formula, space group, case, functional, remark, result
MnPt3O8, "R-3m, no. 166", "isolated sheet, 1-layer", DFT-LDA, not the ground state, heat of formation -0.96 eV atom⁻¹
V2MnRu3, "P4/mmm, no. 123", -, HSE06 hybrid DFT, not the ground state, net magnetic moment μ 0.85 μB/atom